Computed values

CuAlTe2 (I-42d), (110) surface, 8.6 Å film by PBE+D3(BJ) => E_vac − E_CBM 4.03 eV